Calculated properties

Formula	System	Functional	Distance from the W solute to the nearest Al atom [Å]	Distance from the W solute to the nearest Sc atom [Å]	Voronoi cell volume of the W solute [Å³]
Al₃Sc (L12, Cu3Au structure type), Σ5 (210)[001] symmetric tilt GB, W on Al site	most stable site, one solute atom per 1.12 nm²	r2SCAN	2.67	2.93	15.9